First-principles data

| Compound | Case | Functional | Remark | Result |
|---|---|---|---|---|
| polar orthorhombic Hf$_{0.5}$Zr$_{0.5}$O$_2$ (space group Pca2_1) with 6.25% of the cations replaced by Sc and 6.25% by P | zero stress, one Hf$_{14}$Zr$_{14}$Sc$_2$P$_2$O$_{64}$ special quasirandom structure (SQS) | HSE | not checked against measurements | lattice constant a 5.259 Å; lattice constant b 5.015 Å; lattice constant c 5.085 Å |
| AlN, layered hexagonal, buckling suppressed by constraint, cation-site dopants Ca (16.7%) and Si (16.7%) | in-plane lattice fixed to that of wurtzite (0001) at +1% biaxial strain, one Al$_{32}$Ca$_8$Si$_8$N$_{48}$ special quasirandom structure | r²SCAN | not checked against measurements | lattice constant a 3.217 Å; lattice constant c 4.644 Å |